First-principles data

Within GGA-PBEsol, rhombohedral HgAl$_{4}$Sb$_{4}$S in R3m (remark: doubtful: the gap is so narrow that the bands may be inverted) is found to have an orientationally averaged effective hole mass (harmonic average) of 0.150 mₑ.
Within rVV10, Mo4S3SeTe4 in P3m1 (+1.6% biaxial strain in the (0001) plane) is found to have a minimum optical phonon frequency ω$_{min}$ at the Γ point (imaginary modes negative) of 14.78 cm-1.
Within r²SCAN, orthorhombic InSnF$_{5}$ in Immm (biaxially strained by +1.5% in the (001) plane) is found to have a strain energy of 2.743 meV atom⁻¹ and a half-trace of the in-plane stress tensor (compression negative) of 1.364 GPa.
Within r2SCAN+SOC, orthorhombic LaYMgAl in Imm2 is found to have a volume of 27.1 Å^3/atom.
Within DFT-LDA, tetragonal ZrRhCuSi$_{2}$ in I$\bar{4}$m2 (remark: doubtful: it includes the strain energy of another functional's geometry) is found to have a formation enthalpy of -0.80 eV per atom.
trigonal GaAu$_{2}$Cu$_{9}$ in P$\bar{3}$m1 was studied in r²SCAN, where its formation enthalpy equals -0.05 eV per atom.
Within PET-OMat-S (machine-learned potential), In2Ga2N3As in Pmm2 is found to have an incompressibility of 104 GPa.
Within HSE, tetragonal Sc$_{2}$PdAu in P4/mmm is found to have a theoretical electronic band gap of 0.00 eV.